{"compound": "Ca3PdCu", "space_group": "P2_1/m", "method": "GAM", "remark": "doubtful: it includes the strain energy of another functional's geometry", "heat of formation [eV/atom]": -0.1}
{"compound": "GaIn4BP6", "space_group": "Cm", "method": "r2SCAN meta-GGA", "heat of formation [eV/atom]": -0.2}
{"compound": "Ba7Sr4Ca", "space_group": "P-3m1", "method": "DFT (PBEsol)", "heat of formation [eV/atom]": 0.0}
{"compound": "Mg2MnCdS2Te2", "space_group": "Cm", "method": "DFT-LDA", "remark": "doubtful: it includes the strain energy of another functional's geometry", "heat of formation [eV/atom]": -0.7}
{"compound": "BaSrNi2O6", "space_group": "P-6m2", "method": "RPA@r2SCAN", "heat of formation [eV/atom]": -1.9}
{"compound": "Pd6Zn2B", "space_group": "Fm-3m", "method": "PET-MAD-S 1.6 (machine-learned potential)", "heat of formation [eV/atom]": -0.4}
{"compound": "InPS3Se", "space_group": "P1", "method": "rSCAN", "remark": "doubtful: it includes the strain energy of another functional's geometry", "heat of formation [eV/atom]": -0.5}
{"compound": "Nb4V2Mo3", "space_group": "P-3m1", "method": "PET-OMat-S (machine-learned potential)", "heat of formation [eV/atom]": 0.0}
{"compound": "SrGe2IBr5", "space_group": "Cm", "method": "PET-MAD-S 1.6 (machine-learned potential)", "remark": "doubtful: it includes the strain energy of another functional's geometry", "heat of formation [eV/atom]": -1.2}
{"compound": "Tl5BiSe4", "space_group": "C2/m", "method": "LAK", "remark": "doubtful: it includes the strain energy of another functional's geometry", "heat of formation [eV/atom]": -0.5}
{"compound": "TaNbGe4", "space_group": "C2/m", "method": "DFT (PBEsol)", "heat of formation [eV/atom]": -0.3}
{"compound": "ThCd2", "space_group": "P6/mmm", "method": "mBEEF", "remark": "doubtful: it includes the strain energy of another functional's geometry", "heat of formation [eV/atom]": -0.2}
{"compound": "Na2LiRhH6", "space_group": "Fm-3m", "method": "RPA@r2SCAN", "remark": "doubtful: it includes the strain energy of another functional's geometry", "heat of formation [eV/atom]": -0.4}
{"compound": "ScIrAl2", "space_group": "Cmcm", "method": "HSE06 hybrid DFT", "remark": "doubtful: it includes the strain energy of another functional's geometry", "heat of formation [eV/atom]": -1.0}
{"compound": "MoSi7C8", "space_group": "P3m1", "method": "r2SCAN meta-GGA", "heat of formation [eV/atom]": -0.2}
{"compound": "CaIrNiP2", "space_group": "I-4m2", "method": "r2SCAN meta-GGA", "heat of formation [eV/atom]": -0.9}
{"compound": "monoclinic yttrium(III) oxide", "experiment": "Y2O3 (Ia-3): formation enthalpy = -1907 kJ/mol (298 K)", "method": "r2SCAN+rVV10", "heat of formation [eV/atom]": -3.9}
{"compound": "Y4Ni2Si3Ge", "space_group": "Cm", "method": "WC", "remark": "doubtful: it includes the strain energy of another functional's geometry", "heat of formation [eV/atom]": -0.9}
{"compound": "V5Ru2", "space_group": "C2/m", "method": "optB88-vdW", "remark": "doubtful: it includes the strain energy of another functional's geometry", "heat of formation [eV/atom]": -0.3}
{"compound": "MgSc5Cu3Ni3", "space_group": "Imm2", "method": "r2SCAN meta-GGA", "heat of formation [eV/atom]": -0.3}
{"compound": "Mg4La4Bi3SbO2", "space_group": "Amm2", "method": "DFT-LDA", "remark": "doubtful: it includes the strain energy of another functional's geometry", "heat of formation [eV/atom]": -1.4}
{"compound": "Ga6AlN7", "space_group": "I-4m2", "method": "DFT (PBEsol)", "heat of formation [eV/atom]": -0.7}
{"compound": "ScPd7Ga2", "space_group": "I4/mmm", "method": "PET-OMAD-S (machine-learned potential)", "heat of formation [eV/atom]": -0.6}
{"compound": "Ra2CaWO6", "space_group": "Fm-3m", "method": "DFT (PBEsol)", "heat of formation [eV/atom]": -2.9}